DFT results

Task: estimate the GGA-PBE result for HfTi3Si4 (space group Pm) (remark: doubtful: it includes the strain energy of another functional's geometry).
Answer: heat of formation -0.76 eV atom⁻¹

Q: What does PET-OMat-S (machine-learned potential) give for PtNi3GeSi3 (space group Pm)?
A: The wavenumber of the lowest-lying optical phonon at the Brillouin zone centre (negative if imaginary) is 105.2 cm-1.

Q: What does GGA-PBE give for SrMgOS (space group R3m) (at 16 GPa)?
A: The hole effective mass (harmonic mean over directions) is 0.621 m_0.

Task: estimate the GGA-PBE result for CdMgZn2Te4 (space group Pmm2) (under uniaxial strain of +1.5% in the [010] direction).
Answer: longest Cd bond length in the first coordination shell 2.854 Å and average strain perpendicular to the loading direction -0.440 %